Simulation summary

- bare Cu(100) surface, O atom (in CO; bonded to C) of the adsorbed product of the step CoCp(CO)2 → Co(C5H5)(CO)* + CO*, coverage 0.99 per nm²: RPBE ΔSCF on r²SCAN+rVV10 geometries (remark: its lab check passed, but had no case like this; the product may have lower forms) BE(O 1s) relative to the Fermi edge with single-line experimental calibration 531.13 eV
- B-Nb2O5 [C2/c], interstitial W: G₀W₀@r²SCAN + r²SCAN relaxation energies (remark: a lower state may be missing; spin-orbit coupling matters here, and is left out; less sure for a partly filled d or f shell; an unsure finite-size correction; the host's gap is unsure; the guest may have taken a host atom's site; not converged with the cell's size; not checked against measurements) (+6/+4) charge transition level above the VBM 2.63 eV
- interstitial V in amorphous Ta50N32O18, relaxed from the largest voids, mean over sites: PBEsol on r²SCAN geometries (remark: not checked against measurements; a learned potential made the glass; an estimate, as the glass settled further at some sites) solution energy referenced to bulk V -0.10 eV
- HZO (HfZrO4) [Pc, no. 7], (La_Zr + H_i) complex, polar orthorhombic phase, Hf and Zr in alternate (001) planes, charge -2, C1 symmetry, local vibrational mode: the highest of 3: r²SCAN KE(defect H)/KE(mode) 0.98
- amorphous phase of In-Ga-Zn-O with 4:2:3 cation stoichiometry, Ga atom (bonded to 4 O; 3.98 Å from the defect) at an O vacancy with one H 3.7 Å away (charge -1; as H on metal; the missing O was bonded to 1 In, 1 Ga and 2 Zn; the metals nearest to the vacant site are Zn at 1.6 Å, In at 2.0 Å, In at 2.2 Å, Zn at 2.3 Å and Ga at 3.0 Å): LAK on r²SCAN geometries (remark: such values missed their lab check; a learned potential made the glass; it may ionize in a larger cell; metals trap two of the electrons, and in HSE06 such forms are almost never as stable as charge +1) ⁷¹Ga quadrupolar coupling constant C_Q -14.1 MHz
- the aqueous cleavage of the Si-Br bond of SiH2(SiH3)-Br (a cluster model of silicon after a halogen's etch) by F⁻, 3 further explicit waters, etchant at 1 mol/L, associative path: PBE0-D3(BJ)/SMD//B3LYP-D4 (remark: this method missed its lab check; no saddle was found, so a constrained structure stands in for it) Gibbs energy at 25 °C of the second transition state, where the silicon–bromine bond breaks, referenced to infinitely separated reactants -23.8 kJ/mol
- Zr2Al2O7 (amorphous), one N2 molecule, at one cell's bottleneck, in a ring of 1 Al, 3 Zr and 4 O atoms, centred 1.84 Å from the nearest atom of the undisturbed glass, closest contact N to O 2.18 Å, at the transition state: r²SCAN+rVV10 (remark: a learned potential made the glass; bonds of the glass change; for the intact gas, which may also react with the glass; the gas is partly an ion, which semilocal DFT favours; the barrier is only a lower bound for its path; a lower path may be missing) maximum guest harmonic frequency in the frozen-host approximation 2240 cm⁻¹, 2nd highest harmonic vibrational wavenumber of the guest in the rigid glass 530 cm⁻¹, 3rd highest harmonic frequency of the guest (host atoms fixed) 430 cm⁻¹, ω_harm of the guest (4th highest mode, fixed host) 370 cm⁻¹, ω_harm of the guest (5th highest mode, fixed host) 280 cm⁻¹
- Mg3CdTe4 [P-43m, no. 215], Ta_Mg center, an ordered alloy: r²SCAN+rVV10 (remark: the spin is unsure) m_loc(Ta), q = +1, PAW-sphere projection 1.33 Bohr magnetons, m_loc(Ta), q = 0, PAW-sphere projection 1.74 Bohr magnetons, m_loc(Ta), q = -1, PAW-sphere projection 1.32 Bohr magnetons
- amorphous InGaZnO4 slab bearing 6.9 OH per square nanometer of surface, band of the torsion of OH bonded to Mo (mixed with the bend of OH bonded to Mo; one mode per cell) at the reacting site after the step O-MoO2Cl* + H2O → O-MoO2(OH)* + HCl (earlier: MoO2Cl2 binds at O-H and loses Cl as HCl), 1.2 nm² cell: GGA-PBEsol (remark: such values missed their lab check in r2SCAN+rVV10; one small patch, and a learned potential made the glass; the product may have lower forms) ν̃_harm 1398 cm⁻¹
- bilayer of WSiGeN4 (N-Ge-N-W-N-Si-N from the bottom) on WSiGeN4 (N-Si-N-W-N-Ge-N from the bottom) midway between AbBcBbA BaAcAaB and AbBcBbA CbBaBbC stacking, sites lettered from the bottom, anions in capitals: DFT-LDA (remark: not checked against measurements) relative energy with respect to AbBcBbA BaAcAaB stacking 31.41 meV per unit cell, interlayer distance between facing atomic planes 2.988 Å
- thermal ALD of Co on Co(0001) from Co(EtCp)2, then (CH3)2NNH2, doses: 10 Pa for 2 s then 100 Pa for 10 s, with 5 s purges: a mean-field microkinetic model on r²SCAN+rVV10//rev-vdW-DF2 (worse than guessing on published processes) (remark: this model missed its lab check; the model has no sink for the precursor's carbon, so any that stays limits growth; saturation is unsure, as dense layers rebuild the surface; no growth of Co, with solid C favoured; that may be false, as this functional puts deposition too far uphill) net GPC (Co, 100 °C) 0.00 atoms/nm², net GPC (Co, 200 °C) 0.00 atoms/nm², net GPC (Co, 300 °C) 0.00 atoms/nm², net GPC (Co, 400 °C) 0.00 atoms/nm²
- aqueous-phase scission by H3PO4 of the phosphorus–oxygen bond in PO(OH)2-OPO(OH)2 (a cluster representing phosphorus-doped silica glass), 3 further explicit waters, etchant at 1 mol/L, associative path: PBE0-D3(BJ)/SMD//B3LYP-D4 (remark: this method missed its lab check; the change with temperature is unreliable) log10 of the Eyring rate constant per bond (s⁻¹) at 80 °C and 1 M etchant -4.0, log10 of the Eyring rate constant per bond (s⁻¹) at 160 °C and 1 M etchant -1.0
- monoclinic HfO2 [P21/c], Sr on Hf's site next to a vacancy of O, in its lowest form at each charge: r²SCAN (remark: not checked against measurements) relaxation volume in charge state -1 with the Fermi level at the valence band maximum 8.6 Å3, Ω_rel for q = -1 with E_F at the conduction-band minimum 7.7 Å3
- hafnium diselenide (HfSe2) [P-3m1, no. 164], cleavage fracture on (0001) planes, 1T polytype, cut between atomic planes 3.10 Å apart, with Se outermost on both sides: rev-vdW-DF2 on rescaled r²SCAN+rVV10 geometries (remark: not checked against measurements) ideal work of separation to form two surfaces relaxed with (1×1) periodicity 0.283 J m⁻², unrelaxed cleavage energy (total for both faces) 0.283 J m⁻², maximum of the rigid traction-separation curve, estimated at the opening of the r2SCAN+rVV10 maximum 1.34 GPa
- parallel bilayer of GaSe-type AlSe on GaSe in AbbA CaaC stacking, sites lettered from the bottom, anions in capitals, strained to a common lattice: DFT-LDA (remark: not checked against measurements) E_v vs. top-surface vacuum level -5.646 eV, CB edge position vs. top vacuum level -4.193 eV
- cristobalite-like GeSe2 [I-42d], interstitial Cl: r²SCAN+rVV10 (remark: this charge state isn't settled) Bader charge on Cl for defect charge state q = -3 -0.65 e
- bare Pt(111) surface, O atom (bonded to H and C, and to Pt of the surface) of intact adsorbed MeOH, coverage 0.94 per nm²: RPBE ΔSCF on r²SCAN+rVV10 geometries BE(O 1s) relative to the Fermi edge with single-line experimental calibration 532.55 eV
- heavily beryllium-doped InAlP2 (P-4m2) with 12.5% aluminum-site substitution (1.4×10²¹ cm⁻³), ordered alloy, periodic array of neutral dopants, at the undoped r2SCAN lattice, no spin-orbit coupling: HSE06 on r²SCAN geometries (remark: this method missed its lab check) hole conductivity effective mass 0.654 m₀, bare plasma energy 1.69 eV
- atomic F on the Co/Si-terminated CoSi2(110) surface, 1.2 F atoms/nm², most stable site: RPBE on rescaled rev-vdW-DF2 geometries (remark: the same calculation in rev-vdW-DF2 missed its lab check on pure metals) chemisorption energy of F relative to HF(g) − ½ H2(g), negative if exothermic -1.00 eV
- rutile SnO2 [P42/mnm], Ga on Sn's site next to Sb on Sn's site, charge +1, spin 1/2, about Cs symmetry, nucleus: Sn with 6 O at 2.03 to 2.21 Å, 2.21 Å from the atom with the most spin: HSE (remark: the isotropic part lacks core polarization) a_iso(¹¹⁹Sn) 96.5 MHz, axial component b of the tin-119 hyperfine tensor (A∥ = A_iso + 2b) 5.93 MHz
- Si–N bond-breaking reaction between H3PO4 and SiF2-NH in the Si3N4 model ring SiF2NH(SiH2NH) under aqueous conditions, 3 further explicit waters, etchant at 1 mol/L, associative path: ωB97M-V/SMD//B3LYP-D4 (remark: this method missed its lab check; ωB97M-V's Si-N barriers are far below those from measured etch rates) largest free energy barrier at 25 °C measured from the reactants or any preceding minimum 37.7 kJ/mol, log10 of the Eyring rate constant per bond (s⁻¹) at 25 °C and 1 M etchant 6.2
- perovskite CaTiO3 with 2 Ba for Ca and 2 Zr for Ti in 8 formula units, one quasi-random cell, stress-free, space group Cc: DD-PBE0 on r²SCAN+rVV10 geometries (remark: not checked against measurements) calculated bandgap energy 4.34 eV
- amorphous SiBCN with 8% H (modelled as Si28B24N54C8H10), reaction Si-C + CH3OH → Si-OCH3 + H-C of one molecule with one Si-C bond, at one 1.93 Å bond picked for a low transition state, with the attacked Si bonded to 3 N and 1 C, and the leaving C to 2 B and 2 Si at angles of 95°, 112° and 129° to the bond: r²SCAN+rVV10 (remark: the glass is a bond-switching model; other bonds change too; this glass's gap and easiest reactions may be those of defects) ZPVE contribution to the reaction energy ΔE_r (w.r.t. the gas-phase reactant and guest-free glass) 0.11 eV
- uncoated wurtzite-phase ZnO (10-10), ordered monolayer of the carboxylic acid C7HF5O2 (R-COOH → RCOO* + H*, R = pentafluorophenyl, H* on a surface anion): optB88-vdW on rev-vdW-DF2 geometries (remark: not checked against measurements; a small difference, which magnifies errors) differential reaction energy per molecule from 2.39 to 2.98 molecules/nm² (negative = favorable) -3.1 eV, differential reaction energy per molecule from 2.98 to 3.98 molecules/nm² (negative = favorable) -2.2 eV